{"compound": "CsRbLiSb", "space_group": "P21/m", "method": "PET-MAD-S 1.6+D3(BJ) (machine-learned potential)", "G_Hill [GPa]": 7.25, "polycrystalline Young's modulus (Hill) [GPa]": 18.54, "Poisson's ratio (Voigt–Reuss–Hill average)": 0.279, "polycrystalline P-wave velocity [km s⁻¹]": 2.557, "isotropic aggregate VS [km s⁻¹]": 1.416, "Debye temperature (elastic) [K]": 137.5}
{"compound": "MoNi2Ag", "space_group": "P4/mmm", "method": "rMS-RPBEl", "remark": "doubtful: it includes the strain energy of another functional's geometry", "formation energy per atom [eV per atom]": 0.11}
{"compound": "PbZnSSe", "space_group": "R3m", "method": "DFT (r2SCAN)", "hole effective mass (harmonic mean over directions) [mₑ]": 0.415}
{"compound": "NbW5Mo2", "space_group": "P4/mmm", "method": "hybrid DFT (HSE06)", "calculated band-gap energy [eV]": 0.00}